Simulation summary

Formula	Case	Method	Shortest distance from the molecule's Cl to the surface's Mo [Å]	Shortest distance from the molecule's Mo to the surface's Mo [Å]	Height of the precursor's Mo above the undisturbed layer's top heavy atom [Å]	Net Bader charge of the adsorbed molecule [e]
bare molybdenum(110)	MoCl5 adsorbed on a full inhibitor layer of benzenethiol (bound by PhSH → C6H5* + S* + ½ H2; 2.0 per nm²), less one molecule per cell,, A = 1.54 nm² per cell	r²SCAN+rVV10	2.43	2.67	-0.1	-1.77